DFT results

Crystal & Case & Theory & Ta-Br distance in the transition state (breaking bond) [Å] & Magnitude of the transition state's imaginary frequency (rigid slab) [cm-1] & Net Bader charge on the adsorbate in the transition state [e] & Zero-point correction to the forward barrier [eV] \\
\hline
the reaction TaBr5* → TaBr4* + Br* on Si-terminated TaSi2(10-12) precovered with 13.8 H per nm² & 1.53 nm² cell & rev-vdW-DF2 & 3.29 & 16 & -0.23 & 0.00 \\